First-principles data

r²SCAN run on CrO₅Pa (C2) finished: electron DOS effective mass = 4.6 m_e, effective density of states at the conduction band edge at 300 K = 2.4e+20 per cm³, energy of the next same-spin conduction band above the lowest conduction band = 0.00 eV, mh* = 5.2 m_e, hole DOS effective mass = 7.3 m_e, VB effective density of states at 300 K = 5e+20 per cm³
r²SCAN+rVV10 run on Br₆KScSr (P-31c) finished: electron DOS effective mass = 25 m_e, effective density of states at the conduction band edge at 300 K = 3.2e+21 per cm³, gap to the next-higher conduction band = 0.00 eV, mh* = 3.6 m_e, hole DOS effective mass = 7.1 m_e, VB effective density of states at 300 K = 4.7e+20 per cm³
r²SCAN run on Al₂Ba₂CaGe₂ (Immm) finished: Ge 4p PDOS per atom integrated over occupied states = 3.8, centroid of the occupied Ge 4p PDOS (EF = 0) = -2.14 eV
r²SCAN run on BiCeN₂Np (I4mm) finished: reflectance dip wavelength = 480 nm, reflectance at the dip = 32 %
r²SCAN run on HfSn₄Zr (Amm2) finished: DOS at EF with SOC = 0.29 per eV per atom
r²SCAN run on Np₃O₁₂Rb₂Rh (P-1) finished: ΔHf = -2.51 eV atom⁻¹
r²SCAN run on Fe₄V₃Zn (R-3m) finished: volume-normalised absorption cross-section of a small spherical particle in water over 400–700 nm = 11 μm²/μm³, volume-normalised absorption cross-section of a small spherical particle in water over 700–1350 nm = 4.9 μm²/μm³
r²SCAN+rVV10 shifted to the HSE06 gap run on AgGa₂LiTe₄ (I-4) finished: calculated onset energy in excess of the band gap Eg = 0.12 eV, threshold energy for direct absorption of 10 per micrometer = 2.60 eV, α_direct at λ = 589 nm = 1.1 per μm, maximum theoretical PV efficiency for a 0.5-micrometer-thick absorber (direct absorption only) = 20.2 %
r²SCAN run on Ti2Rh5Au (Pbam) finished: plasma frequency ωp = 4.31 eV, r.m.s. Fermi speed = 4.00 ×10⁵ m/s, interconnect figure of merit ρλ = 11.3 ×10⁻¹⁶ Ω m², lowest Drude plasma frequency = 3.59 eV, maximum Drude plasma frequency = 4.79 eV, best-axis ρλ = 9.24 ×10⁻¹⁶ Ω m²
r²SCAN run on monoclinic O₂Re (P2₁/c) finished: bulk modulus B = 230 GPa
r²SCAN run on CaFeGe₂Ir (I-4m2) finished: logarithmic volume derivative of the magnetic moment = 0.64, bulk modulus = 108 GPa
r²SCAN+rVV10 run on AuBi₂Pr (P4/nmm) finished: Bi 6p PDOS per atom integrated over occupied states = 3.4, centroid of the occupied Bi 6p PDOS (EF = 0) = -2.80 eV